First-principles data

We ran r2SCAN with HSE06 band edges on an O self-interstitial in delafossite CuInO2 (R-3m, no. 166) and found that its transition level above valence band (+1/0) is 0.66 eV and its transition level below conduction band (+1/0) is 1.03 eV.

When a C atom occupying a Sb lattice site in CdAlSbS (R3m, no. 160) (in the growth regime where the defect forms most readily) is calculated with r2SCAN+rVV10 with HSE06 band edges, the formation energy with Fermi level in mid gap is 2.57 eV.